DFT results

As measured, undoped CuInTe2 (chalcopyrite, I-42d) has a band gap of 0.95 eV (298 K). We ran DFT-HSE06 on Cr replacing In in chalcopyrite CuInTe2 (1 in every 8 substituted) and found that its calculated widest gap in the density of states around E_F is 0.338 eV, its net magnetic moment of the simulation cell (spin only) is 2.988 μ_B and its largest local magnetic moment (spin contribution) is 3.704 μ_B.
We ran DFT-HSE06 on the (1 0 0) surface plane of orthorhombic ZrTaN3 (space group Pnma, orthorhombic) (film 11.4 angstroms in thickness) and found that its ionization potential (IP) is 6.07 eV.
We ran DFT-r2SCAN on the (1 0 0) surface plane of tetragonal Mn2CoNi (space group I-4m2, tetragonal) (film 5.2 angstroms in thickness) and found that its magnetic moment per atom is 2.69 μ_B/atom.
When the (1 1 0) surface plane of orthorhombic InGa2Sb3 (space group Cmc21, orthorhombic) (film 4.3 angstroms in thickness) is calculated with DFT-HSE06, the surface energy per unit area is 0.37 J/m2.
We ran DFT-PBEsol on a neutral native Sn interstitial in cubic AgSnBi (space group F-43m, cubic) (24 atoms per supercell) and found that its density of states N(E) averaged over approximately E_F ± 0.4 eV is 0.381 states/eV per atom.
We ran DFT-r2SCAN on a neutral Ni monovacancy (next to 7 Ni, 2 Pd and 3 Pt) in monoclinic PtPdNi3 (space group C2/m, monoclinic) (supercell size: 30 atoms, reference: pure elements) and found that its formation enthalpy is 1.38 eV.
We ran WC on the (100) surface of Ge2Si (space group C2) (8.3 Å film, hydrogen-capped) (remark: doubtful: it includes the strain energy of another functional's geometry) and found that its E_surf with the bulk solid and H2 molecules as reference states is 0.537 J/m2.
We ran DFT-r2SCAN on a neutral Ag-on-Ta antisite in TaCo4Ag (space group F-43m) (24-atom cell) and found that its density of states N(E) averaged over approximately E_F ± 0.4 eV is 0.860 states/eV per atom, its spin polarization ratio near the Fermi energy is -50.65 %, its net magnetic moment of the simulation cell (spin only) is 25.68 μ_B and its largest local magnetic moment (spin contribution) is 1.849 μ_B.
When the (1 0 0) surface plane of tetragonal K2NaNbO4 (space group I-4, tetragonal) (film 8.6 angstroms in thickness) is calculated with HSE12s, the calculated band gap is 4.72 eV.
We ran DFT (LDA) on a two-dimensional (2D) nanosheet of PtSe2 and found that its ionization potential (IP) is 5.90 eV.
We ran DFT-PBEsol on a film, in (311) orientation, of AuAl2 (approximately 13 Å thick, with Sn on the outermost Al sites) and found that its E_vac − E_F is 4.65 eV.
We ran DFT (LDA) on a neutral Sr monovacancy (next to 2 Ag, 2 Ge and 8 Si) in orthorhombic Sr2AgGeSi2 (space group Fmmm, orthorhombic) (24 atoms per supercell) and found that its density of states N(E) averaged over approximately E_F ± 0.4 eV is 0.332 states/eV per atom.
We ran optB88-vdW on Ga substituting for Sn in SnGe3Se3Te (space group R3m) (1 in 4) and found that its calculated widest gap in the density of states around E_F is 0.228 eV and its calculated HOMO-LUMO energy gap ΔE_HL is 0.000 eV.
When the (010) surface of La6NSe3S2 (space group C2/m) (6.1 Å film) is calculated with BEEF-vdW, the density of states N(E) averaged over approximately E_F ± 0.2 eV is 0.757 states/eV per atom.
We ran DFT-r2SCAN on Hf6C (space group P-31m) and found that its density of states N(E) averaged over approximately E_F ± 0.4 eV is 0.705 states/eV per atom.
We ran DFT-PBEsol on tetragonal Sr2Cu (space group I4/mcm, tetragonal) and found that its minimum optical phonon frequency ω_min at the Γ point (imaginary modes negative) is -46.01 cm-1.
We ran DFT-r2SCAN on Mo replacing Ge in LT-TiPtGe (1 in every 8 substituted) and found that its substitution energy E_sub is 4.27 eV.
We ran BEEF-vdW on Ge replacing Al in orthorhombic AgAlSSe (space group I212121, orthorhombic) (1 in every 8 substituted) (remark: doubtful: it includes the strain energy of another functional's geometry) and found that its substitution energy E_sub is 2.58 eV.
We ran PET-OMat-S (machine-learned potential) on monoclinic Pd2PtCu2 (space group Pm, monoclinic) and found that its volume per atom is 14.1 Å³/atom.
When B replacing C (site 3 of 5) in trigonal Nb2Si3C5 (space group P3m1, trigonal) (1 in every 20 substituted) is calculated with r2SCAN+rVV10, the density of states N(E) averaged over approximately E_F ± 0.4 eV is 0.318 states/eV per atom.
We ran DFT-r2SCAN on the (10-10) surface plane of hexagonal BaCu2Si (space group P63/mmc, hexagonal) (film 10.7 angstroms in thickness) and found that its E_vac − E_F is 2.79 eV.
When Ir substituting for Co in TiCoNiZn (space group I-4m2) (1 in 8) is calculated with DFT-HSE06, the substitution energy E_sub is -1.54 eV.
When the (1 1 0) surface plane of orthorhombic La3Ir3Ga2 (space group Cmcm, orthorhombic) (film 7.8 angstroms in thickness) is calculated with DFT-HSE06 (remark: doubtful: it includes the strain energy of another functional's geometry), the surface energy per unit area is 1.15 J/m2.
We ran HISS+SOC on the (11-20) surface of Cs2Y2S3Te (space group P3m1) (10.3 Å film) and found that its calculated band gap is 2.57 eV.
When hexagonal IrAl3 (space group P63/mmc, hexagonal) is calculated with r2SCAN+rVV10, the density of states N(E) averaged over approximately E_F ± 0.2 eV is 0.205 states/eV per atom.
When the (100) surface of Cd5Se3Te2 (space group I-4m2) (4.4 Å film) is calculated with DFT-r2SCAN, the surface energy per unit area is 0.27 J/m2.
When a neutral B monovacancy in hexagonal LuIr3B2 (space group P6/mmm, hexagonal) (36 atoms per supercell) is calculated with DFT-r2SCAN, the density of states N(E) averaged over approximately E_F ± 0.4 eV is 0.330 states/eV per atom.
When the (001) surface of MoNi2 (space group I4/mmm) (16.1 Å film) is calculated with DFT (LDA) (remark: doubtful: it includes the strain energy of another functional's geometry), the surface energy per unit area is 2.65 J/m2.
We ran DFT-HSE06 on orthorhombic Cs2Mg2Zn6As5P (space group Fmm2, orthorhombic) (remark: doubtful: it includes the strain energy of another functional's geometry) and found that its enthalpy of mixing ΔH_mix from the Pmm2 end members CsMgZn3As3 and CsMgZn3P3 is -0.192 meV atom⁻¹.
When the (0 1 0) surface plane of orthorhombic Ca3Cu2O5 (space group Immm, orthorhombic) (film 5.7 angstroms in thickness) is calculated with r2SCAN+D4, the calculated minimum vertical band gap is 0.236 eV.
When the (1 0 1) surface plane of tetragonal LaInOSe2 (space group P4/nmm, tetragonal) (film 7.8 angstroms in thickness) is calculated with DFT-HSE06, the electron affinity χ is 2.40 eV.
When trigonal W2SSeTe2 (space group P3m1, trigonal) is calculated with r2SCAN+rVV10, the calculated widest gap in the density of states around E_F is 0.329 eV and the calculated HOMO-LUMO energy gap ΔE_HL is 0.329 eV.